Simulation summary

With PBEsol, we obtain for Ni₃Si [Pm3̄m] (under biaxial strain of +2% in the (001) plane) (remark: doubtful) a density of states within about 0.2 eV of the Fermi level of 0.452 states/eV per atom.
With PBE, we obtain for Pd2NiAg [F-43m] (at 10 GPa) a density of states within about 0.2 eV of the Fermi level of 1.224 states/eV per atom, a mean Fermi velocity of 2.051 10⁵ m/s, a spin polarisation near the Fermi level of -60.97 % and a largest spin moment on one atom of 0.678 μB.
With PBE, we obtain for a sheet of FeGa2S4 (+1.5% biaxial strain in its plane) a density of states within about 0.2 eV of the Fermi level of 0.464 states/eV per atom, a spin polarisation near the Fermi level of -75.37 % and a largest spin moment on one atom of 3.396 μB.
Calculations on AlTiHf₃Si₃ [Pm] with PBEsol yield a density of states within about 0.2 eV of the Fermi level of 0.415 states/eV per atom.
With PBEsol, we obtain for B2 AlCo a density of states within about 0.2 eV of the Fermi level of 0.424 states/eV per atom, a mean Fermi velocity of 3.221 10⁵ m/s, a shear modulus (Hill average) of 118.8 GPa, a Young's modulus (Hill average) of 296.1 GPa, an elastic constant C11 of 303.6 GPa and an elastic constant C12 of 139.5 GPa. Measurements on AlCo (Pm-3m) find a Young's modulus of 294 GPa (B2).
With TPSS, we obtain for In₂Cu₃Ag₃ [Pmm2] a density of states within about 0.2 eV of the Fermi level of 0.296 states/eV per atom.
With r2SCAN, we obtain for ZnCu₂Ni [P4/mmm] (under biaxial strain of +2% in the (001) plane) a density of states within about 0.2 eV of the Fermi level of 0.274 states/eV per atom, a mean Fermi velocity of 6.731 10⁵ m/s, an energy relative to the unstrained cell of 5.069 meV/atom and a mean in-plane stress, positive in tension of 3.323 GPa.
Calculations on an isolated sheet of ReSn₂Ti₂Se₁₀ with PBE yield a density of states within about 0.2 eV of the Fermi level of 0.505 states/eV per atom, a spin polarisation near the Fermi level of 2.44 % and a largest spin moment on one atom of 0.297 μB.
Calculations on In₂B₂PAs₃ [R3m] with PBE+D3(BJ) yield a density of states within about 0.2 eV of the Fermi level of 0.178 states/eV per atom.
Calculations on WTaC2 [R-3m] with PBE yield a density of states within about 0.2 eV of the Fermi level of 0.385 states/eV per atom and a mean Fermi velocity of 7.391 10⁵ m/s.
Calculations on RbCuAlN2 [P-4m2] (+1% biaxial strain in the (001) plane, other dimensions held) with LDA yield a density of states within about 0.2 eV of the Fermi level of 0.379 states/eV per atom, a spin polarisation near the Fermi level of 35.41 % and a largest spin moment on one atom of 0.306 μB.
Calculations on Co₂CaSrO₅ [Pmmm] with WC yield a density of states within about 0.2 eV of the Fermi level of 0.635 states/eV per atom, a spin polarisation near the Fermi level of -84.90 % and a largest spin moment on one atom of 2.075 μB.
Calculations on VRuO₄ [Cmmm] (under biaxial strain of +1% in the (001) plane) with PBEsol+U yield a density of states within about 0.2 eV of the Fermi level of 0.537 states/eV per atom, an energy relative to the unstrained cell of 2.284 meV/atom and a mean in-plane stress, positive in tension of 4.356 GPa.
Calculations on Bi₂O₂Te [I4/mmm] with PBE yield a density of states within about 0.2 eV of the Fermi level of 0.048 states/eV per atom, a shear modulus (Hill average) of 32.08 GPa, a Young's modulus (Hill average) of 83.64 GPa, an elastic constant C11 of 132.2 GPa, an elastic constant C12 of 65.41 GPa and an elastic constant C13 of 41.69 GPa.
Calculations on CsCl-type MoTa (under biaxial strain of +1.5% in the (111) plane) with vdW-DF-cx yield a density of states within about 0.2 eV of the Fermi level of 0.602 states/eV per atom, a mean Fermi velocity of 7.842 10⁵ m/s, an energy relative to the unstrained cell of 7.780 meV/atom and a mean in-plane stress, positive in tension of 4.947 GPa.
Calculations on HfTi2TaSi4 [Pmmm] (at 16 GPa) with PBE yield a density of states within about 0.2 eV of the Fermi level of 0.497 states/eV per atom.